r²SCAN+rVV10 gives rhombohedral ordered Hg0.2Cd0.8S (R3m) a formation enthalpy of -0.67 eV atom⁻¹.
DFT (r2SCAN) predicts that La3IrPt (C2/m) has a formation enthalpy of -0.89 eV atom⁻¹.
r²SCANh predicts that tetragonal GaTi15O32 (P-4m2) has a formation enthalpy of -3.22 eV atom⁻¹.
DFT (r2SCAN) predicts that monoclinic Zr10C9 (C2/c) has a formation enthalpy of -0.99 eV atom⁻¹.
r²SCAN+U gives cubic Ca3ScGaSi3O12 (Ia-3) a formation enthalpy of -3.31 eV atom⁻¹.
r²SCAN+rVV10 gives monoclinic Cu2GeTeS2 (Cc) a formation enthalpy of -0.26 eV atom⁻¹.
optB88-vdW predicts that tetragonal LiLaSb (P4/nmm) has a formation enthalpy of -0.96 eV atom⁻¹.
DFT (r2SCAN) gives triclinic LaPr17Dy6O36 (P1) a formation enthalpy of -3.67 eV atom⁻¹.